Within PET-OMat-S (machine-learned potential), Pt3IrGeSi3 (No. 6) is found to have an E_f of -0.63 eV atom⁻¹.
AlBN2 (No. 160) was studied in PBEsol, where its calculated VBM–CBM gap equals 3.01 eV.
The (1 0 0) surface of B31 RhGe (8.5 Å thin film) was studied in optB88-vdW, where its DOS within ~0.2 eV of E_F equals 0.650 states/eV per atom.
Within PBEsol, ordered Al0.5In0.25Ga0.25Te (No. 23) is found to have an E_f of -0.20 eV atom⁻¹.
Within LDA, NiPtCoFe (No. 99) (remark: doubtful) is found to have a DOS within ~0.2 eV of E_F of 1.207 states/eV per atom and a mean Fermi speed of 2.550 10⁵ m/s.
Within PET-OMAD-S (machine-learned potential), RuLi2Sb2 (No. 63) is found to have a Voigt–Reuss–Hill shear modulus of 11.94 GPa and a VRH Young's modulus of 32.86 GPa.
TaLi4KO5 (No. 2) was studied in LDA, where its volumetric mass density equals 4.856 g cm⁻³, its mean nearest-neighbor separation equals 1.949 angstrom, its lattice constant a equals 5.686 angstrom, its lattice constant b equals 5.775 angstrom and its c-axis length equals 7.978 angstrom.
Within HSE06@PBE, the (11-20) surface of BiSrSbO6 (No. 149) (5.4 Å thin film) is found to have a calculated direct band gap of 2.973 eV.
Within PBE, antimony at the silicon position in Ru3LaSi2 (No. 191) (25% Sb-doped) (remark: doubtful: the average over energy may be far from the value at the Fermi level itself, and can even change the other way) is found to have a DOS within ~0.4 eV of E_F of 0.828 states/eV per atom.
Within r²SCAN, Co6MgSi4Ge2 (No. 156) is found to have a DOS within ~0.4 eV of E_F of 0.392 states/eV per atom.
The (10-11) surface of trigonal Te (No. 152) (14.8 Å thin film) was studied in PBEsol, where its surface formation energy equals 0.62 J/m^2.
Tellurium at the antimony position (site 3 of 6) in ordered In0.5Ga0.5Sb (No. 8) (8.33% Te-doped) was studied in PBE, where its calculated highest occupied to lowest unoccupied eigenvalue gap equals 0.000 eV.
Within PBEsol, the (11-20) surface of ordered AlAs0.2Sb0.8 (No. 160) (8.6 Å thin film) is found to have an E_vac − E_CBM of 4.27 eV.
BiK2SbO6 (No. 146) was studied in HSE06@PBE, where its calculated VBM–CBM gap equals 2.82 eV.
The (010) surface of NbW3 (Cmmm) (4.5 Å film) was studied in PBE, where its work function equals 4.56 eV.
Within PBE, Ti2BiLiO6 (No. 6) is found to have a lattice constant a of 3.720 angstrom, a lattice constant b of 7.588 angstrom and a c-axis length of 4.876 angstrom.